Compound  Symmetry  Theory  Heat of formation [eV atom⁻¹]  lab value
monoclinic Sr7Ca2O9  No. 10  DFT (r2SCAN)  -2.97  -
orthorhombic ZrSe5  No. 63  optB86b-vdW  -0.71  -
trigonal YAlTe  No. 164  DFT (r2SCAN)  -0.87  -
orthorhombic GaVI3  No. 63  r2SCAN+rVV10  -0.59  -
monoclinic Sr2CdGe3(PO4)6  No. 15  r2SCANh  -2.42  -
rhombohedral Hf2In2N  No. 166  DFT (r2SCAN)  -0.90  -
tetragonal Sm2Pt2In  No. 127  DFT (r2SCAN)  -1.17  -
MgAl2O4 spinel  -  r2SCAN+rVV10  -3.30  formation enthalpy = -2300.3 kJ/mol (spinel, 298 K)
cubic NaMg4Te4I  No. 198  r2SCAN+rVV10  -1.04  -
rhombohedral Zr2W3Re  No. 166  DFT (r2SCAN)  -0.23  -
CsRh4Ga2Ge2  I4/mmm  r2SCAN+rVV10  -0.53  -
hexagonal Ti2TaZnC2  No. 194  DFT (r2SCAN)  -0.73  -